DFT results

Crystal, Space group, Case, Method, Remark, Result
zinc-blende GaP, F-43m, "Cl incorporated on the P sublattice, spin-polarized, total moment 1 μB at charge state +1 and 0 μB at charge state 0", DD-r2SCAN, one charge is never the lowest (negative U), (0/+) charge transition level above the VBM 1.50 eV; (0/+) charge transition level below the CBM 0.85 eV
a-InGaZnO (In:Ga:Zn = 5:1:6), -, "16 O atoms (those within 4 Å of the defect) at an O vacancy holding two H (charge 0; as two H on metals; the missing O was bonded to 1 In and 2 Zn; nearest metals Zn at 1.9 Å, In at 2.1 Å, Zn at 2.1 Å, Zn at 2.8 Å and Zn at 3.0 Å)", r2SCAN, not checked against measurements; a learned potential made the glass; includes a lasting rearrangement of the glass, average defect-induced change in the initial-state O 1s binding energy of the same atoms 0.02 eV
a 6-atom Ni cluster on bare wurtzite ZnO(10-10), -, "lowest form found, unreacted with the surface", r2SCAN+rVV10, this method missed its lab check; rests on an intact structure that is metastable against reacting with the surface, energy cost of dividing into two surface-bound clusters with 3 and 3 atoms 1.35 eV
reaction RuCp2(g) + 45/4 O2(g) → Ru(s) + 10 CO2(g) + 5/2 H2(g) + 5/2 H2O(g), -, -, optB88-vdW//rev-vdW-DF2, "this method missed its lab check, putting depositions too far uphill", "electronic energy of reaction -46.90 eV; ΔG_rxn (200 °C, each gas at 1 bar) -48.44 eV; ΔG_rxn (300 °C, each gas at 1 bar) -48.75 eV; ΔG_rxn (400 °C, each gas at 1 bar) -49.07 eV"
3C-SiC, F-43m, "Mo incorporated on the Si sublattice, 3C polytype, charge 0, spin 1, about Td symmetry, nucleus: Si with 4 C at 1.88 to 1.89 Å, 6.17 Å from the atom with the most spin, mean of 12 alike", PBEsol on HSE06 geometries, the isotropic part lacks core polarization, isotropic hyperfine interaction with the ²⁹Si nucleus -1.22 MHz; axial spin-dipolar term b of the ²⁹Si A-tensor (A∥ = a_iso + 2b) -0.09 MHz
unpassivated (110) face of rutile-structured SnO2, -, "ordered monolayer of the phosphonic acid C10H6F17O3P (R-PO(OH)2 → RPO3H* + H*, R = 1H,1H,2H,2H-perfluorodecyl, H* on a surface anion), coverage 2.33 molecules nm⁻², 1 per surface cell", optB88-vdW on rev-vdW-DF2 geometries, "this kind of calculation missed its lab check; sensitive to the slab's thickness; such changes were mostly too negative; protons moved, so the layer isn't quite the equation's product", "work function change upon coating (vacuum level shift, no band bending) 0.01 eV"
amorphous indium gallium oxide with an atomic In:Ga ratio of 1:5, -, "O atom (neighbours Ga at 1.84 Å (which has 4 O), Ga at 1.88 Å (6 O), Ga at 1.98 Å (6 O)), quenched configuration 3, free of defects, after an energy-lowering rearrangement, broadening width 1 eV, measured ZnO peak used as the energy calibration standard", r2SCAN with half a core hole, not checked against measurements; a learned potential made the glass, "absolute height of the 1st of 3 peaks in the oxygen K-edge absorption spectrum 0.91 Mb; σ_peak (O K-edge, 2nd of 3 peaks) 1.39 Mb; O K-edge XANES intensity at the top of peak 3 of 3 (as a cross section) 1.26 Mb"
Rh(acac)(cod) adsorbed on Rh(111) precovered with 11.4 Al per nm², -, "1.57 nm² cell, acac: acetylacetonate, cod: 1,5-cyclooctadiene", rev-vdW-DF2, a bond is so stretched that an adsorbate may be little more than its pieces; the layer has a lower arrangement that the search missed; the search may have missed a lower arrangement of the layer, net adsorbate charge (Bader partitioning of the electron density) -3.59 e; change in work function due to adsorption -0.83 eV; largest harmonic frequency of the adsorbed species 3048 cm^-1
clean hexagonal La2O3(0001), -, "etch step CHF3(g) → CHF2 (on 1 La and 1 O) + F (on 3 La), with the surface's La-O formed (CHF3 breaking its C-F bond), supercell cross-section 1.20 nm²", HSE06-D3(BJ)//r2SCAN+rVV10, not checked against measurements, initial-state adsorption energy E_ad (negative for binding) -0.35 eV; reaction energy from separated reactants to product -1.95 eV
OH-terminated monoclinic ZrO2(001) (7.5 bridging OH nm⁻²), -, "band of the Hf-Cl stretch of Cl bonded to Hf (2 modes per cell) at the reacting site after the step O-H* + HfCl4 → O-HfCl3* + HCl, supercell cross-section 1.1 nm²", r2SCAN+rVV10, the product may have lower forms, mean length of the bonds involved in the stretch 2.398 Å; Cartesian interatomic force constant along the bond 9.1 eV/Å²
α-cristobalite SiO2(101) with 4.9 single silanols per nm², -, "band of the Si-O stretch of OH bonded to Hf and Si (one mode per cell) at the reacting site after the step O-HfCl3* + H2S → O-HfCl2(SH)* + HCl (earlier: HfCl4 binds at O-H and loses Cl as HCl), 1.6 nm² cell", r2SCAN+rVV10, such values missed their lab check in r2SCAN+rVV10; the product may have lower forms, ω_harm 824 cm^-1; harmonic frequency with H replaced by D 799 cm^-1
second transition state in the aqueous cleavage of the Ge-Ge bond of GeH(OH)2-GeH3 (a cluster model of germanium) by F⁻ with NH4⁺, -, "3 further explicit waters, etchant at 1 mol/L, its parts already together, direct path with no adduct; at this point: H transfer", B3LYP-D4/C-PCM, -, Ge(central)–Ge(leaving) bond length 4.202 Å; magnitude of the imaginary wavenumber 1378 cm^-1
subsurface nitrogen occupying an interstitial position in W(110), -, "6 N* per cell, areal density 10.5 nm⁻², weakest-binding one moved to its minimum-energy site 2.15–4.3 Å under the surface, other N* staying adsorbed", rev-vdW-DF2, this method missed its lab check on pure metals, energy relative to the N adatom 1.33 eV
diamond cubic Si, -, "substitutional Sb atom paired with a substitutional Te atom, spin-polarized, total moment 0 μB at charge state +1 and 1 μB at charge state 0", r2SCAN, "it has rearranged away from the named sites; depends on the cell's size; from an extrapolated curve; such barriers missed their lab check, and real ones can be far lower", "electron capture barrier E_b (classical, CCD, initial charge state q = +1) 0.02 eV"
hexagonal Re, P6_3/mmc, "isolated [2-1-10] nanowire with a diameter of 0.74 nm, made, longitudinal transport at 300 K, 8 atoms per period", PBEsol + non-self-consistent spin-orbit coupling on rescaled r2SCAN geometries, not checked against measurements; partly reconstructed from the ideal cut, ballistic conductance 6.44 G₀; Sharvin conductance per unit area 1.18 ×10¹⁵ S/m²; ballistic conductance per unit area relative to bulk 1.21; CRTA conductivity divided by the bulk value at identical τ 1.31
amorphous In-Ga-Zn oxide (In:Ga:Zn = 3:2:1), -, "Zn atom (bonded to 5 O; 3.52 Å from the defect) at an O vacancy holding two H (charge +2; as one H on metal and a hydroxyl; the missing O was bonded to 2 In, 1 Ga and 1 Zn; nearest metals Zn at 1.8 Å, Ga at 1.9 Å, In at 2.8 Å, In at 2.8 Å and In at 3.2 Å)", HSE06 on r2SCAN geometries, "such values missed their lab check; a learned potential made the glass; the sign means little, as η is near 1", QCC C_Q for Zn-67 -11.1 MHz